compound  symmetry  case  method  remark  effective mass of electrons [m0]  experiment
LiInS2  R3m  -  revTPSS  -  0.20  -
SrPbSn2O6  P4/mmm  -  PBE+U  -  0.19  -
GaAlN2  P3m1  +2% biaxial strain in the (0001) plane, other dimensions held  GLLB-SC  -  0.24  -
α-Si3N4  -  +1.5% (0001) biaxial strain, out-of-plane dimension fixed  GFN1-xTB (tight binding)  -  0.82  Si3N4 (amorphous): electron mass = 0.5 m_e (film, approximate value)
ordered Hf0.25Ti0.75O2  Cmmm  (010) plane strained biaxially by +4.5%  GFN1-xTB (tight binding)  -  1.64  -
Ti2PbBaO6  Amm2  -  RPBE  -  1.17  -
Sn2HfBa3O9  P4/mmm  -  DFT (PBEsol)  -  0.23  -
Cs2SiCl2F4  I4/mmm  -  vdW-DF-C09  -  0.57  -
Zn3S2Te  P3m1  -  DFT-LDA  -  0.13  -
TiPBr  P3m1  -  LDA (VWN)  doubtful  1.04  -
SnGeSiN4  Cm  -0.5% biaxial strain in the (001) plane  DFT (PBEsol)  -  0.29  -
GaLuO3  R32  -  DFT (PBEsol)  -  0.29  -
CdLiPO4  I-4  -  r2SCAN meta-GGA  -  0.55  -
SnSi5C6  Cm  (001) plane strained biaxially by -3.6%  GFN1-xTB (tight binding)  doubtful  0.65  -
Y5ScTa2O14  C2/m  -  DFT (PBEsol)  doubtful  2.25  -
Cu2BaO2  I4_1/amd  -4.5% (100) biaxial strain, out-of-plane dimension fixed  PW91  -  0.32  -
CSi5N8  I-4  uniaxially strained by -1.5% along [001]  DFT-LDA  -  0.54  -
Zn2CdMgTe4  Cm  (001) plane strained biaxially by +1.5%  PBE+D3(BJ)  -  0.11  -
In2AlGaO6  R3  -2% biaxial strain in the (0001) plane  PBE+D3  -  0.23  -
ZrHfMg2O6  P4/mmm  -  DFT-LDA  -  0.24  -
Ti4Ca2SrBaO12  I4/mmm  (001) plane strained biaxially by +3%  DFT (PBE)  -  0.63  -
ordered Sn0.125Ge0.875Te  Cm  -  rVV10  -  0.26  -
MgPb2S2Se  Imm2  -  DFT (PBE)  -  0.23  -
AlIn3Cu4O8  P2/m  pressurized to 4 GPa  SCAN  -  0.52  -
ordered Si0.5Ge0.5O2  P6_3mc  -  DFT (PBEsol)  -  0.47  -
VBiLi2O6  R3  at the lattice parameters of Li2BiNbO6  DFT (PBEsol)  -  1.33  -
S  P3_221  (0001) plane strained biaxially by -0.75%  rev-vdW-DF2  -  0.56  -
Ti3GeO8  P3m1  (11-20) plane strained biaxially by +1%  DFT (PBEsol)  -  1.33  -
SnGa4Se7  Pc  +0.5% uniaxial strain along [001]  r2SCAN meta-GGA  -  0.28  -
RbH8InN4  P4/n  +1.5% biaxial strain in the (001) plane  r2SCAN meta-GGA  -  0.43  -
SnZr2HfO8  Amm2  -  DFT (PBE)  -  0.54  -
CdZnTe2  P-4m2  -  DFT (PBE)  -  0.06  -